YNi4In6 [I-42m] by r2SCAN -> mean energy of a set of vacancies 1.51 eV
RuSb$_2$Zr$_6$ [P-62m] by r2SCAN -> bulk modulus 122 GPa
Cs$_5$I$_2$P$_2$ (100) surface [Cmce] by r2SCAN+rVV10 -> surface energy 0.19 J/m²
Te2O3F2 [P-1] by r2SCAN+rVV10 -> bulk modulus 34 GPa
Ga$_2$O$_5$Sr$_2$ [Pbam] by r2SCAN+rVV10 -> shear modulus 60 GPa, Young's modulus 157 GPa
BeSe$_4$Zn$_3$ (110) surface [P-43m] by r2SCAN+rVV10 -> surface energy 0.58 J/m²
InVO4 [Cmcm] by DD-RSH-CAM with spin-orbit coupling -> calculated excess of the least direct gap over the band gap by DD-RSH-CAM 0.00 eV
chalcopyrite CaGeN$_2$ by HSE06 -> calculated band gap 4.04 eV
LiNi$_4$O$_5$ [C2/m] by r2SCAN -> shear modulus 97 GPa, Young's modulus 248 GPa
CaCu3Se3 [R-3] by r2SCAN+rVV10 -> energy of the cheapest swap of two unlike atoms 1.83 eV
CuRh2O4 [I41/amd] by r2SCAN -> density 7.26 g/cm³, energy above competing phases 18 meV/atom, cohesive energy 4.57 eV/atom, states at Fermi level 0.33 per eV per atom
Cd$_2$OTe [I-42d], gallium-on-cadmium substitution (GaCd) by a hydrogen-like model (on r2SCAN's band mass) (remark: a hydrogen-like estimate) -> defect's deepest level by HSE06, from the nearer band edge 0.00 eV, Ga's donor level below the conduction-band bottom, by HSE06 0.00 eV
N$_5$YZr$_4$ (105) surface [Immm] by r2SCAN -> surface energy 1.48 J/m²
MoNbO$_4$ [Cmmm] by r2SCAN+U+rVV10 -> formation energy -2.57 eV per atom
Sc3As2S [Immm] by r2SCAN (remark: 100% if the elements aren't told apart) -> share of the equilibrium shape on its main form of face 67 %
AlBr$_{48}$Sb$_{15}$ [Cm] by HSE06+D3 -> magnetic moment 0.00 μB per atom
Fe5Ge2 [R-3m] by r2SCAN -> formation energy 0.02 eV per atom
C$_3$Mo$_2$Ti$_2$ (31-1) surface [C2/m] by RPBE -> adsorption energy of O by RPBE -1.11 eV
HfPt$_4$ (115) surface [P4/mmm] by the study of adsorption in HSE06+D4 (starting from r2SCAN's structures) -> adsorption energy of H by HSE06+D4 -0.98 eV, adsorption energy of S by HSE06+D4 -2.43 eV, adsorption energy of H less that of S by HSE06+D4 1.44 eV
Be7NiAl8Si8N24 [P1] by r2SCAN -> shear modulus 135 GPa, Young's modulus 336 GPa
Al$_4$C$_4$Hf [P-3m1] by revTPSS -> volume 11.7 Å³ per atom
NbO$_4$Sr$_2$ [Cmce] by r2SCAN -> volume 14.6 Å³ per atom
AlLaO$_6$Te [P312] by r2SCAN -> magnetic moment 0.00 μB per atom
O$_2$Pr$_2$S [P-3m1] by r2SCAN (remark: 4f moments left out) -> magnetic moment 0.00 μB per atom